Simulation summary

## ScIn4N5 in Cm, neutral In monovacancy (site 4 of 4), 30-atom supercell
r2SCAN results
mean radial displacement of the defect's first coordination shell (positive outward): 0.244 Å
maximum host-atom displacement: 0.297 Å

## Hf2Zr5NbN8 in P2/m, neutral Nb-on-Zr antisite (site 2 of 2), 32-atom supercell
r2SCAN results
mean radial displacement of the defect's first coordination shell (positive outward): 0.009 Å
maximum host-atom displacement: 0.033 Å

## Ba2Au in I4/mcm, neutral Ba vacancy, 24-atom cell
r2SCAN results
mean radial displacement of the defect's first coordination shell (positive outward): 0.241 Å
maximum host-atom displacement: 1.030 Å

## CoMoP2 in P63/mmc, neutral Mo-on-P antisite, 32-atom cell
r2SCAN results
mean radial displacement of the defect's first coordination shell (positive outward): 0.132 Å
maximum host-atom displacement: 0.290 Å

## TiNb2Al2 in P4/mbm, neutral Ti vacancy, 30-atom cell
r2SCAN results
mean radial displacement of the defect's first coordination shell (positive outward): 0.033 Å
maximum host-atom displacement: 0.119 Å

## BaAs2Te2Se6 in P-1, neutral Se monovacancy (next to 2 As), 33-atom supercell
PBEsol results
mean radial displacement of the defect's first coordination shell (positive outward): -0.494 Å
maximum host-atom displacement: 0.946 Å

## Hf3Ti2C2N3 in R-3m, neutral N monovacancy (next to 6 Hf), 40-atom supercell
r2SCAN results
mean radial displacement of the defect's first coordination shell (positive outward): 0.022 Å
maximum host-atom displacement: 0.031 Å

## Zn8STe7 in R3m, neutral Te vacancy (site 4 of 7), 48-atom cell
HSE06 results
remark: doubtful: the cells may differ in a second way, such as a distortion that only some of them made, so their differences needn't come from the stated change
mean radial displacement of the defect's first coordination shell (positive outward): -0.365 Å
maximum host-atom displacement: 0.828 Å